Simulation summary

According to r²SCAN, rhombohedral KB2AsO6 (R-3) has a mass density of 3.353 g/cm^3, a mean NN distance of 1.555 Å, a unit-cell parameter a of 4.680 Å, a c lattice constant of 18.14 Å and an average nearest-neighbor distance at the 6-coordinate As site of 1.828 Å.
According to r²SCAN, chalcopyrite lithium indium ditelluride (+2.4% biaxial strain in the (110) plane) has a lowest zone-center optical phonon frequency (negative if imaginary) of 46.57 cm⁻¹, a ⟨ε∞⟩ of 6.385 and a long-wavelength refractive index n∞ averaged over polarisation directions of 2.527.